Computed values

According to r²SCAN+U, HfTi2O5 (Cc) has a mean atomic volume of 11.2 A^3/atom.
At the DFT-r2SCAN level, AuPdPt₂ (P2/m) shows a density of 18.36 g cm⁻³, a formation energy ΔE_cp relative to the most competing phases of 42 meV atom⁻¹, a cohesive energy (E_coh) of 4.73 eV atom⁻¹ and a DOS at E_F of 1.19 per eV per atom.
At the DFT-r2SCAN level, NiTi2NbN5 (C2/m) shows a heat of formation of -1.12 eV atom⁻¹.
According to DFT-r2SCAN, KLiMn5Cu2As5 (P4/nmm) has an incompressibility of 41 GPa.
According to r²SCAN+rVV10, CuMnVSe4 (Pm) has a net spin moment of 0.72 μ_B/atom.
According to DFT-r2SCAN, Al₄CoFe (C2/m) has a calculated energy gap of 0.00 eV.
At the r²SCAN+rVV10 level, BiO₆PtTi (Pna2₁) shows a density of 8.53 g cm⁻³, a formation energy ΔE_cp relative to the most competing phases of 86 meV atom⁻¹, a cohesive energy (E_coh) of 5.12 eV atom⁻¹ and a DOS at E_F of 0.43 per eV per atom.
At the DFT-r2SCAN level, As₂GeY₂ (P3m1) shows a heat of formation of -1.27 eV atom⁻¹.
At the DFT-HSE06 level, Mg2TiNbO5N (P1) shows a calculated direct band gap of 4.33 eV and a calculated band gap with SOC of 4.25 eV.
According to DFT-r2SCAN, InN₅Ti₃ (P2/m) has a mean atomic volume of 14.3 A^3/atom.
As measured, Ni2ZrGa (Fm-3m) has a band gap of 0 eV (L2_1 Heusler, a metal, no gap). According to DFT-r2SCAN, Heusler Ni2ZrGa (Fm-3m) has a calculated energy gap of 0.00 eV.
According to DFT-HSE06, AgAsIn₂S₂ (I4̄m2) has a calculated energy gap of 0.80 eV.